titanium vanadium niobium oxide (TiV₂NbO₈) (Pm, no. 6) by DFT-PBEsol → mean atomic volume 16.8 Å3/atom
Sr2ZnNSb (P21/m), neutral Sb vacancy, 30-atom cell by DFT-r2SCAN → mean outward displacement of first-shell atoms from the defect site -0.271 angstrom, maximum atomic displacement in the host lattice 0.312 angstrom
sodium oxide (NaO) (P6₃/mmc, no. 194), Vac_Na⁰ (site 2 of 2), 32 atoms/cell by DFT-r2SCAN → mean outward displacement of first-shell atoms from the defect site 0.031 angstrom, maximum atomic displacement in the host lattice 0.128 angstrom
In2GaPAs2 (Pm), Sn substituting for As (site 4 of 4), 1 in 8 by DFT-PBEsol (remark: doubtful: the moment doesn't fit the electron count, so bands are partly filled on this k-mesh) → calculated energy of the lowest unoccupied state relative to the highest occupied state 0.000 eV
Sc₆Ru₅Co intermetallic (Immm, no. 71), (001) surface plane, slab thickness = 6.7 Å by HISS → calculated energy band gap 0.00 eV
BaRh₂In intermetallic (P6₃/mmc, no. 194), (10-10) surface plane, slab thickness = 4.0 Å by DFT-r2SCAN (remark: doubtful) → N(E) within ~0.2 eV of E_F 1.192 states/eV per atom
ScAuZnIn intermetallic (F-43m, no. 216), (110) surface plane, slab thickness = 11.7 Å by DFT-PBEsol → γ_surf 1.03 J/m2
PdGaAl intermetallic (I4mm, no. 107), Sn_Ga, 1 of 9 replaced by PET-MAD-S 1.6 (machine-learned potential) → energy of substitution 1.11 eV
Mo₄C₃Si (Pmm2, no. 25), B_C (site 2 of 3), dopant: B, 16.7% by DFT-HSE06 → N(E) within ~0.4 eV of E_F 0.335 states/eV per atom
SrTiP2O8 (C2/c) by mBEEF → calculated maximum gap around the Fermi energy 3.346 eV, calculated energy of the lowest unoccupied state relative to the highest occupied state 3.346 eV; vs experiment: SrTiP2O8 (phase not stated): optical gap 3.6 eV (UV absorption edge, UV-Vis absorption)
Ti₂Pt₃Zn₂ intermetallic (R-3m, no. 166), (0001) surface plane, slab thickness = 13.2 Å by optB88-vdW → electron work function 4.68 eV
bismuth aluminum telluride (BiAlTe₃) (P2₁/m, no. 11), (110) surface plane, slab thickness = 11.1 Å by r²SCAN+D3(BJ)-ATM → electron affinity 4.22 eV